Calculations on CO adsorbed on the Ru(10-15) surface precovered with 14.8 × 10^14 O atoms/cm² (supercell area of 1.35 nm²) with rev-vdW-DF2 (remark: the search may have missed a lower arrangement of the layer) yield a d_min(C–Ru), adsorbate C to surface Ru of 1.92 angstrom and a carbon–oxygen bond length in the adsorbate of 1.14 angstrom.